DFT results

## tantalum disilicide (TaSi2) (space group P3212, #153), Sb at the Ta position, 1 out of 9
optB86b-vdW results
density of states within about 0.4 eV of the Fermi level: 0.312 states/eV per atom

## Ba2MgAg3Zn4 (space group P-4m2, #115), neutral Ag vacancy (4-fold site), simulation box of 30 atoms
PBEsol results
density of states within about 0.4 eV of the Fermi level: 0.573 states/eV per atom

## ordered PtGe0.5Sn0.5 (space group Pmmn, #59), neutral Pt on the Sn site, simulation box of 32 atoms
r2SCAN results
density of states within about 0.4 eV of the Fermi level: 0.390 states/eV per atom

## Sr2Mg2SiGe (space group P4mm, #99), neutral Mg on the Ge site, simulation box of 24 atoms
r²SCAN+SOC results
density of states within about 0.4 eV of the Fermi level: 0.234 states/eV per atom